First-principles data

Formula	Case	Theory	Remark	Result
In-Zn-O in the amorphous phase (In:Zn at. ratio 5:1)	In atom (bonded to 6 O; 3.70 Å from the defect) at interstitial H (charge -1; as H on metal; nearest metals In at 1.8 Å, In at 2.1 Å, In at 2.8 Å, In at 3.1 Å and In at 3.2 Å)	HSE06 on r2SCAN geometries	such values missed their lab check, which had only other elements; a learned potential made the glass; usually not the lowest form at this charge; the sign means little, as η is near 1	quadrupole coupling C_Q of ¹¹⁵In -211 MHz
In-Zn-O in the amorphous phase (In:Zn at. ratio 2:1)	In atom (neighbours O at 2.07, 2.07, 2.12 and 2.17 Å; H at 1.88 Å; nearest metal In at 3.14 Å; 1.88 Å from the defect) at an O vacancy holding one H (charge +1; as H on metal; the missing O was bonded to 3 In; nearest metals In at 2.1 Å, In at 2.2 Å, In at 2.5 Å, Zn at 3.1 Å and Zn at 3.1 Å)	LAK on r2SCAN geometries	such values missed their lab check, which had only other elements; a learned potential made the glass	quadrupole coupling C_Q of ¹¹⁵In 163 MHz; field-gradient asymmetry η 0.18